First-principles data

raspite-type lead tungstate | r2SCAN | mass density 8.31 g/cm³ | ΔE vs. competing phases -62 meV/atom | atomisation energy per atom 5.77 eV/atom [observed: density = 8.52 g/cm³ (monoclinic)]
MnP-type nickel germanide, (101) surface, spin-paired calculation | r2SCAN | WF 4.94 eV
Ce₂(CN₂)₃ (cerium carbodiimide) (C2/m) | r2SCAN | mass density 4.16 g/cm³ | atomisation energy per atom 6.26 eV/atom
BeCd₄Se₅ (I4̄) | HSE06 | theoretical smallest valence-to-conduction band separation at the same k-point 1.93 eV | theoretical band gap in the presence of spin-orbit coupling 1.79 eV
BiTh2N2 (I4/mmm) | r2SCAN | mass density 9.92 g/cm³ | ΔE vs. competing phases -168 meV/atom | atomisation energy per atom 6.46 eV/atom | total density of states (TDOS) at EF 0.16 per eV per atom [observed: density = 10.3 g/cm³ ((Na0.25Bi0.75)2O2Cl type, X-ray density)]
S₄Ta₃ (P6₃/m) | r2SCAN+rVV10 | volume 18.9 Å3/atom
Ca₂O₈Se₃ (P1̄) | r2SCAN+rVV10 | bulk modulus 44 GPa
Fe₉O₂₄Ti₇ (P1) | r2SCAN+U | mass density 4.81 g/cm³ | ΔE vs. competing phases 9 meV/atom